First-principles data

Crystal; System; Functional; Remark; Initial-state contribution to the Mo 3d XPS binding-energy shift from the pristine crystal, averaged over 3 atoms 1.9 Å from the defect centre [eV]; Initial-state contribution to the S 2p XPS binding-energy shift from the pristine crystal, averaged over 11 atoms 3.5 Å from the defect centre [eV]; Mo 3d E_B(defective) − E_B(pristine) in the initial-state picture for an atom 3.7 Å from the defect centre [eV]; Initial-state contribution to the Mo 3d XPS binding-energy shift from the pristine crystal, averaged over 2 atoms 4.8 Å from the defect centre [eV]; Initial-state contribution to the Mo 3d XPS binding-energy shift from the pristine crystal, averaged over 2 atoms 4.9 Å from the defect centre [eV]; S 2p E_B(defective) − E_B(pristine) in the initial-state picture for an atom 5.7 Å from the defect centre [eV]
2H-molybdenum(IV) sulfide; Se_S–Se_S complex, 2H, expt. lattice, 0 charge state; r2SCAN; such values missed their lab check, which had only other elements; -0.13; -0.02; -0.04; -0.04; -0.04; -0.03